DFT results

rev-vdW-DF2 predicts that C2H5* dissociation to C2H4* + H* over Si-precovered, Si-terminated NiSi2(111) (15.6 adatoms/nm²) (supercell area of 1.15 nm²) (remark: the barrier may be too high, as the path starts above the reactants' lowest state; the surface itself rearranges) has a breaking C-H bond distance at the TS of 1.85 Å, a magnitude of the TS imaginary frequency with the slab atoms held fixed of 510 cm-1, a q_Bader(ads) at the TS of -0.74 e and a zero-point vibrational energy correction to the forward reaction barrier of -0.19 eV.
rev-vdW-DF2 predicts that the loss of one H atom from adsorbed CHOH to the Rh(100) surface, leaving COH* and H* has a breaking C-H bond distance at the TS of 1.40 Å, a magnitude of the TS imaginary frequency with the slab atoms held fixed of 306 cm-1, a q_Bader(ads) at the TS of -0.25 e and a zero-point vibrational energy correction to the forward reaction barrier of -0.15 eV.
rev-vdW-DF2 predicts that CH3NCH2(ads) → CH3NCH(ads) + H(ads) on RuAl(110) with mixed Al/Ru termination has a breaking C-H bond distance at the TS of 1.42 Å, a magnitude of the TS imaginary frequency with the slab atoms held fixed of 558 cm-1 and a q_Bader(ads) at the TS of -0.79 e.
rev-vdW-DF2 predicts that the reaction ScCp2Cl* → Sc(cyclo[CCHCHCHCH])CpCl* + H* on Al/Sc-terminated Al3Sc(111) precovered with 6.9 CH3 per nm² (supercell area of 2.03 nm²) (remark: the barrier may be far too high, as the path may not begin at the reactant's lowest pose; the surface itself rearranges; the layer rearranges into a higher form than its reference, and a lower one may exist) has a breaking C-H bond distance at the TS of 1.55 Å, a magnitude of the TS imaginary frequency with the slab atoms held fixed of 806 cm-1, a q_Bader(ads) at the TS of -1.11 e and a zero-point vibrational energy correction to the forward reaction barrier of -0.20 eV.
rev-vdW-DF2 predicts that cyclo[C(CH2CH3)CH2CH2CH2CH]* + * → cyclo[C(CH2CH3)CH2CH2CHCH]* + H* over Ir(100) has a breaking C-H bond distance at the TS of 1.49 Å, a magnitude of the TS imaginary frequency with the slab atoms held fixed of 773 cm-1, a q_Bader(ads) at the TS of -0.01 e and a zero-point vibrational energy correction to the forward reaction barrier of -0.12 eV.
rev-vdW-DF2 gives the loss of one H atom from adsorbed CH2CHO to the Pt(111) surface, leaving CH2CO* and H* a breaking C-H bond distance at the TS of 1.46 Å, a magnitude of the TS imaginary frequency with the slab atoms held fixed of 486 cm-1, a q_Bader(ads) at the TS of 0.05 e and a zero-point vibrational energy correction to the forward reaction barrier of -0.13 eV.
rev-vdW-DF2 predicts that the reaction CH3N* → CH2N* + H* on Sc/Si-terminated ScSi(010) (axes c < a < b) has a breaking C-H bond distance at the TS of 1.69 Å, a magnitude of the TS imaginary frequency with the slab atoms held fixed of 756 cm-1, a q_Bader(ads) at the TS of -1.31 e and a zero-point vibrational energy correction to the forward reaction barrier of -0.20 eV.
rev-vdW-DF2 gives the loss of one H atom from adsorbed CH3NC(CH3)O to the Cu(111) surface, leaving CH3C(O)NCH2* and H* a breaking C-H bond distance at the TS of 1.85 Å, a magnitude of the TS imaginary frequency with the slab atoms held fixed of 652 cm-1, a q_Bader(ads) at the TS of -0.66 e and a zero-point vibrational energy correction to the forward reaction barrier of -0.20 eV.
rev-vdW-DF2 gives CH3CH(ads) → CH2CH(ads) + H(ads) on HfN(100) with mixed Hf/N termination a breaking C-H bond distance at the TS of 1.66 Å, a magnitude of the TS imaginary frequency with the slab atoms held fixed of 690 cm-1, a q_Bader(ads) at the TS of -1.09 e and a zero-point vibrational energy correction to the forward reaction barrier of -0.10 eV.
rev-vdW-DF2 predicts that the reaction iPr-dad* → CH3CH(CH3)NCHCHNC(CH3)CH3* + H* on Ni(111) (iPr-dad: 1,4-diisopropyl-1,4-diazabutadiene) has a breaking C-H bond distance at the TS of 1.54 Å, a magnitude of the TS imaginary frequency with the slab atoms held fixed of 947 cm-1, a q_Bader(ads) at the TS of -0.71 e and a zero-point vibrational energy correction to the forward reaction barrier of -0.19 eV.
rev-vdW-DF2 predicts that conversion of surface-bound Mo((CH3)3CN)2Cl2 into Mo(CH3C(CH2)(CH3)N)((CH3)3CN)Cl2* and an adsorbed H atom on a (110) molybdenum surface with 6.8 coadsorbed Cl atoms per nm² (supercell area of 1.75 nm²) has a breaking C-H bond distance at the TS of 1.66 Å, a magnitude of the TS imaginary frequency with the slab atoms held fixed of 622 cm-1, a q_Bader(ads) at the TS of -1.69 e and a zero-point vibrational energy correction to the forward reaction barrier of -0.15 eV.
rev-vdW-DF2 gives CH3CH2OH(ads) → CH3CHOH(ads) + H(ads) on Ru(0001) at a Cl precoverage of 5.9 nm⁻² (supercell area of 1.02 nm²) a breaking C-H bond distance at the TS of 1.58 Å, a magnitude of the TS imaginary frequency with the slab atoms held fixed of 910 cm-1, a q_Bader(ads) at the TS of -0.08 e and a zero-point vibrational energy correction to the forward reaction barrier of -0.19 eV.
rev-vdW-DF2 predicts that the surface reaction N(CH3)2* → CH3NCH2* + H* over η2-CuAl(001) (Al/Cu termination, b < c < a setting) (remark: the barrier may be too low, as DFT didn't follow the whole path) has a breaking C-H bond distance at the TS of 1.97 Å, a magnitude of the TS imaginary frequency with the slab atoms held fixed of 77 cm-1, a q_Bader(ads) at the TS of -0.88 e and a zero-point vibrational energy correction to the forward reaction barrier of -0.14 eV.
rev-vdW-DF2 predicts that cleavage of CH2* into CH* + H* on a D0₂₃ ZrAl3(110) slab terminated by Al has a breaking C-H bond distance at the TS of 1.75 Å, a magnitude of the TS imaginary frequency with the slab atoms held fixed of 952 cm-1, a q_Bader(ads) at the TS of -2.09 e and a zero-point vibrational energy correction to the forward reaction barrier of -0.17 eV.
rev-vdW-DF2 gives CH3CH2CH2(ads) → CH3CHCH2(ads) + H(ads) on Ti5Si3(0001) with mixed Si/Ti termination (remark: the program warned about an electronic state) a breaking C-H bond distance at the TS of 1.77 Å, a magnitude of the TS imaginary frequency with the slab atoms held fixed of 368 cm-1, a q_Bader(ads) at the TS of -1.17 e and a zero-point vibrational energy correction to the forward reaction barrier of -0.18 eV.
rev-vdW-DF2 gives CH3C(CH2)CH3(ads) → CH3C(CH)CH3(ads) + H(ads) on tetragonal MoSi2(110) (Mo/Si termination) a breaking C-H bond distance at the TS of 1.75 Å, a magnitude of the TS imaginary frequency with the slab atoms held fixed of 812 cm-1, a q_Bader(ads) at the TS of -1.54 e and a zero-point vibrational energy correction to the forward reaction barrier of -0.14 eV.